ferroelectric orthorhombic hafnia, ($\mathrm{Mg_{Hf}}$ + $\mathrm{Mg_{Hf}}$) complex, charge -1, spin 1/2, about C1 symmetry, nucleus: Hf with 7 O at 2.04 to 2.30 Å, 2.3 Å from the atom with the most spin by DD-PBE0 on HSE06 geometries (remark: this charge is never the stable one; the electron may be partly the host's own; the isotropic part lacks core polarization) -> isotropic component of the ¹⁷⁷Hf hyperfine tensor -6.34 MHz, ¹⁷⁷Hf dipolar HFC A$_{dip}$ (A∥ = A$_{iso}$ + 2A_dip) -0.42 MHz